Computed values

compound, symmetry, system, theory, remark, energy difference ΔE with respect to the P-6m2 phase [meV atom⁻¹]
carborundum (SiC), "P-6m2, no. 187", WC-type starting geometry, PET-OMat-S (machine-learned potential), doubtful: it includes the strain energy of another functional's geometry, 823.3